Computed values

r2SCAN predicts that an In atom (bonded to 5 O; 3.75 Å from the defect) at an O vacancy (charge 0; the missing O was bonded to 1 Ga and 3 Zn; nearest metals Ga at 1.6 Å, Zn at 1.7 Å, Zn at 1.8 Å, Zn at 2.7 Å and Zn at 3.0 Å) in a-In–Ga–Zn–O with cation ratio In:Ga:Zn = 1:3:6 (remark: not checked against measurements; a learned potential made the glass; with the core hole its sign may differ) has an initial-state In 1s core-level shift (CLS) from the mean In binding energy in the defect-free film of 0.38 eV and an initial-state In 1s core-level binding energy shift relative to the same atom in the defect-free structure of 0.00 eV.

r2SCAN ΔSCF on r2SCAN+rVV10 geometries gives a surface Pd atom (bonded to 9 Pd, and to 2 C of the adsorbate; 0.4 Å above the adsorbate-free surface's top heavy atom) beside reacted Mo(CO)6 (split into C5MoO5 (on Pd) and CO (on Pd)) on clean Pd(111) surface (surface concentration Γ = 0.95 nm⁻²) (remark: its lab check passed, but had no case like this; other products may be lower) a Pd 3d5/2 core-level binding energy (CLBE, Fermi-level reference, aligned to one measured peak) of 335.66 eV, an EB(Pd 3d5/2) − EB(substrate Pd 3d5/2) of 0.58 eV, an initial-state contribution to the Pd 3d5/2 core-level shift relative to the substrate peak of 0.05 eV and a Pd 3d5/2 core-level shift from the substrate line (final-state part only) of 0.53 eV.

r2SCAN with a full core hole gives an O atom (of a hydroxyl; neighbours In at 2.19 Å (which has 5 O), In at 2.31 Å (6 O), In at 2.47 Å (5 O); H at 0.974 Å; 0.97 Å from the defect) at interstitial H (charge +1; as a hydroxyl; nearest metals In at 2.6 Å, In at 2.7 Å, In at 3.1 Å, In at 3.3 Å and In at 3.4 Å) in In₂O₃ (amorphous) (remark: such values missed their lab check; a learned potential made the glass; includes a lasting rearrangement of the glass) an oxygen K-edge absorption threshold shift ΔE relative to the same atom in the absence of the defect of 2.31 eV and an O K-edge XAS spectral centroid relative to that of the same atom in the absence of the defect of 0.91 eV.

HSE06 gives the Ga-vacancy pair (Ga_{Hf}–V_{O}) in ordered Hf₀.₅Zr₀.₅O₂ [Pc, no. 7] (polar orthorhombic phase, Hf and Zr in alternate (001) planes, charge 0, spin 1/2, on the O site with 2 Hf and 1 Zr at a mean 2.11 Å, about C1 symmetry, nucleus: Zr with 6 O at 2.01 to 2.19 Å, 3.98 Å from the atom with the most spin) (remark: this charge is never the stable one; the isotropic part is numerically unsure by about 3 MHz; the isotropic part lacks core polarization) an A(⁹¹Zr) principal value (smallest in magnitude) of -13.5 MHz, a ⁹¹Zr principal hyperfine coupling constant of intermediate magnitude of -14.3 MHz and a ⁹¹Zr principal hyperfine coupling constant of largest magnitude of -23.3 MHz.

HSE06 on r2SCAN geometries predicts that an O atom (bonded to 1 Ga and 2 Zn; 1.65 Å from the defect) at interstitial H (charge -1; as a hydroxyl; nearest metals Zn at 2.3 Å, Zn at 2.4 Å, Zn at 2.5 Å, Ga at 2.5 Å and Zn at 2.7 Å) in amorphous oxide of Ga and Zn in the atomic ratio 1:5 (remark: such values missed their lab check; a learned potential made the glass; metals trap two of the electrons, and in HSE06 such forms are almost never as stable as charge +1; includes a lasting rearrangement of the glass) has a ¹⁷O QCC (C_Q) of 4.21 MHz.

BEEF-vdW on rev-vdW-DF2 geometries gives an ordered monolayer of the amine C18H39N (R-NH2 → RNH2*, R = octadecyl) on bare Ag(111) surface (remark: not checked against measurements; a small difference, which magnifies errors; at one density or more, not every molecule is bonded to the surface) a reaction energy ΔEr per molecule inserted into the monolayer (from 3.97 to 4.63 molecules/nm², negative if downhill) of -1.6 eV and a reaction energy ΔEr per molecule inserted into the monolayer (from 4.63 to 5.56 molecules/nm², negative if downhill) of -1.4 eV.

r2SCAN with half a core hole predicts that an O atom (of a hydroxyl; neighbours Zn at 1.97 Å (which has 5 O), Zn at 2.07 Å (5 O), Zn at 2.09 Å (5 O); H at 0.970 Å; 0.97 Å from the defect) at interstitial H (charge +1; as a hydroxyl; nearest metals Zn at 2.4 Å, Zn at 2.4 Å, Zn at 2.5 Å, Zn at 2.7 Å and In at 2.7 Å) in a-In–Ga–Zn–O with cation ratio In:Ga:Zn = 1:1:4 (remark: such values missed their lab check; a learned potential made the glass) has an oxygen K-edge absorption threshold shift ΔE relative to the same atom in the absence of the defect of 2.11 eV and an O K-edge XAS spectral centroid relative to that of the same atom in the absence of the defect of 1.13 eV.

r2SCAN+rVV10 predicts that the band of the antisymmetric C-H stretch of CH3 bonded to N (mixed with the symmetric C-H stretch of CH3 bonded to C; the lower in wavenumber of 2 such; one mode per cell) at the reacting site after the step O-H* + (O)2Hf(NEtMe)2* → (O)3Hf(NEtMe)* + HNEtMe (earlier: Hf(NEtMe)4 binds at O-H and loses NEtMe as HNEtMe, then the grafted group loses NEtMe as HNEtMe to another O-H) on amorphous SiO2 with 4.1 OH per nm² (1.5 nm² cell) (remark: one small patch, and a learned potential made the glass; the product may have lower forms) has an average bond length for the stretching mode of 1.097 Å, a Cartesian interatomic force constant along the bond of 28.4 eV/Å² and a band composition (share of the assigned motion) of 74 %.

PBEsol ΔSCF on r2SCAN geometries predicts that a Hf atom (bonded to 5 O at 1.98 to 2.24 Å and 2 Pt at 3.03 to 3.06 Å; 3.6 Å from the defect's centre; 3.0 Å into the monoclinic HfO2(010) from the electrode's outer plane) at C on O's site (1.3 Å outside the electrode's outer plane) in a stack of monoclinic HfO2(010) between Pt(111) electrodes (remark: atoms' shifts narrowly missed their lab check; one small model of the interface; atoms move off their sites; the shift's zero is unsure by a few tenths of an eV; the frozen core made Hf's shifts 21% too large in test molecules) has a binding-energy shift of the Hf 4f photoelectron line from its mean position in defect-free m-HfO₂(010) at 3–5.5 Å from the metal of -0.10 eV, an initial-state term of ΔEB(Hf 4f) relative to the mean EB at 3–5.5 Å from the metal in defect-free monoclinic HfO₂(010) of 0.36 eV and a final-state contribution to the Hf 4f core-level shift relative to the average line 3 to 5.5 Å from the metal in defect-free monoclinic HfO₂(010) of -0.46 eV.

LAK ΔSCF on r2SCAN geometries gives a Ga atom (neighbours O at 1.83, 1.85, 1.86 and 1.88 Å; nearest metal Ga at 2.92 Å) in amorphous Ga2O3 (defect-free, quenched sample 5) (remark: not checked against measurements; a learned potential made the glass) a Ga 2p XPS binding energy shift vs. the mean over Ga atoms in the defect-free film of 0.39 eV.

DD-RSH-CAM gives an Au-for-Y substitution in cubic Y₂O₃ (Wyckoff position 24d, coordinated by 6 O at an average distance of 2.28 Å) (remark: spin-orbit coupling matters here, and is left out; less sure for a partly filled d or f shell; the carriers may be the host's own; a charge may not be stable; the host's gap may be too wide) a (-2/-4) level relative to the valence band maximum of 6.29 eV and a (-2/-4) level's depth below the conduction band minimum of 0.79 eV.

HSE06 predicts that a Pd-for-In substitution in ordered In₀.₇₅Al₀.₂₅As [P4̄3m, no. 215] (chemically ordered alloy) has a q_min (lowest stable charge state) of -1 e.

transition-state theory on PBEsol with r2SCAN+rVV10's prefactor predicts that a single Au adatom at an A step (with a square microfacet) of Mg(0001) (remark: the same calculation in r2SCAN+rVV10 missed its lab check on barriers; the adatom is metastable, as it's lower once it enters or rearranges the surface; only a scale, as the barrier is under 3 kT) has an on-terrace surface-diffusion hopping rate per path at 25 °C of 2.5e+11 s⁻¹, an on-terrace surface-diffusion hopping rate per path at 100 °C of 3.2e+11 s⁻¹, an on-terrace surface-diffusion hopping rate per path at 250 °C of 4.2e+11 s⁻¹ and an on-terrace surface-diffusion hopping rate per path at 400 °C of 4.9e+11 s⁻¹.

PBEsol gives Sb on Mo's site at the ⟨100⟩ edge dislocation in Mo [Im-3m] (Burgers vector ⟨100⟩, line along ⟨011⟩, glide plane (011), one defect per 8.9 Å of line) (remark: the same calculation in r2SCAN missed its lab check in other metals) an Eb to the dislocation, positive if attractive of 1.51 eV.

CCSD(T)//ωB97X-D3(BJ) predicts that the gas-phase ion-pair formation e⁻ + NbF4(NHMe) → NbF4⁻ + NHMe⁺ (rearranged) + e⁻ (remark: not checked against measurements) has a thermodynamic threshold (T = 0 K) of 7.65 eV.

PBEsol on HSE06 geometries predicts that the F-vacancy pair (F_{O}–V_{O}) in HfSiO₄ [I4₁/amd, no. 141] (charge -2, spin 1/2, about Cs symmetry, nucleus: Hf with 6 O at 2.09 to 2.33 Å and 1 F at 2.23 Å, 3.4 Å from the atom with the most spin) has an atomic spin population (Voronoi partitioning) of 0.042 electrons.

PBEsol on HSE06 geometries gives a Co-for-La substitution in hexagonal La₂O₃ [P3̄m1, no. 164] (charge +1, spin 5/2, about C3v symmetry, nucleus: La with 7 O at 2.32 to 2.72 Å, 3.35 Å from the atom with the most spin, mean of 3 alike) (remark: hardly checked against measurements for such a metal; the isotropic part lacks core polarization) a ¹³⁹La isotropic hyperfine coupling constant of 8.04 MHz and a b(¹³⁹La) (A∥ = a_iso + 2b) of 2.73 MHz.

HSE06 on r2SCAN+rVV10 geometries gives monoclinic HfO₂ (P21/c) alloyed with Y and Nb at 6.25% and 6.25% of the metal sites, respectively (lattice-matched to the polar phase's (001) plane under -2% biaxial strain, own minimum-energy orientation, cation disorder from a single Hf₂₈Y₂Nb₂O₆₄ SQS) (remark: not checked against measurements) an energy relative to the polar orthorhombic Pca2_1 film of -48.6 meV per formula unit.

rev-vdW-DF2//r2SCAN+rVV10 predicts that the removal of one surface atom as GeCl4(g) on Si₀.₅Ge₀.₅(100)-p(2×2) buckled dimers + 3.3 Cl/nm² (adsorbed on the bare surface) (1.23 nm² surface cell) (remark: not checked against measurements; an upper bound; one random arrangement of the alloy) has an energy cost of removal at the easiest site found, with any ligands abstracted from the surface of 6.18 eV.

HSE06 ΔSCF on r2SCAN geometries gives the O-S pair (O_{C}–S_{C}) in 4H-SiC [P6₃mc, no. 186] (4H polytype, charge +2, on the C site with 4 Si at 1.89 Å, atom: Si with 2 C at 1.87 to 1.88 Å, 1 O at 1.95 Å, 1 Si at 2.41 Å and 1 S at 2.46 Å, 2.0 Å from the defect) (remark: such values missed their lab check; the frozen core may make Si's shifts 10 to 20% too large) a Si 2p BE shift referenced to the same crystallographic site in the pristine host of 1.32 eV and a Si 2p core-level binding energy shift relative to the average over Si sites in the perfect crystal of 1.34 eV.

HSE06 predicts that Tc on Ga's site in zinc-blende GaP [F-43m] (in its lowest form at each charge) (remark: not checked against measurements) has a ΔE_form at ε_vol = -1.5% (hydrostatic), q = -1, EF at VBM of -21 meV, a ΔE_form at ε_vol = +1.5% (hydrostatic), q = -1, EF at VBM of 20 meV, a formation energy shift for q = -1 at EF = EV under -2% in-plane biaxial strain on (001), energetically preferred orientation of -174 meV, a formation energy shift for q = -1 at EF = EV under +2% in-plane biaxial strain on (001), energetically preferred orientation of -178 meV and a formation energy at -1% strain under [110] uniaxial stress relative to the unstrained crystal, charge state -1, energetically most favourable orientation, Fermi level at the valence band maximum of -86 meV.

PBEsol ΔSCF on r2SCAN geometries predicts that a W atom (bonded to 1 N at 2.08 Å, 1 O at 2.37 Å and 6 W at 2.65 to 3.23 Å; bonded to the added N; in the electrode's outer plane) at N on O's site (1.3 Å outside the electrode's outer plane) in a stack of W(110)/a-HfO₂/W(110) stack with 6.2 extra O atoms per nm² (remark: atoms' shifts narrowly missed their lab check; one small model of the interface; the stack has a lower, rebuilt form) has a W 4f7/2 core-electron binding energy (CEBE) from the Fermi level, with one-line calibration to experiment of 31.36 eV, an EB(W 4f) − mean EB(W 4f, defect-free electrode interior) of 0.24 eV, an initial-state part of ΔEB(W 4f) w.r.t. the mean EB of interior electrode sites with the defect absent of 0.36 eV and a screening contribution to the W 4f binding-energy shift, referenced to the average inside the electrode of the defect-free stack of -0.12 eV.

r2SCAN ΔSCF on r2SCAN+rVV10 geometries predicts that a Si atom (in H2ISi; bonded to 2 H and I, and to As of the surface) of reacted SiH2I2 (split into H2ISi (on As) and I (on In)) on bare In0.5Ga0.5As(110) (coverage 0.69 per nm²) (remark: its lab check passed, but had no case like this; the alloy is an ordered stand-in; other products may be lower) has a Si 2p3/2 binding energy (referenced to the vacuum level of the adsorbate-free surface, calibrated to one measured line) of 105.99 eV.

PBE0-D3(BJ) on r2SCAN+rVV10 geometries predicts that the reaction Si-O + NH3 → Si-NH2 + H-O of one molecule with one Si-O bond in amorphous phase of La₂Si₂O₇ (single site picked for low TS energy, d(Si–O) = 1.62 Å, attacked Si coordination 4 O, leaving O coordination 1 Si + 2 La, angles to the bond at that O = 85°, 125°) (remark: a learned potential made the glass) has a calculated supercell bandgap at the Γ point prior to insertion of the molecule of 6.68 eV, a calculated zone-centre energy gap of the cell before the neighbouring molecule reacts of 6.80 eV and a calculated product-state energy gap of the cell at the Gamma point of 6.60 eV.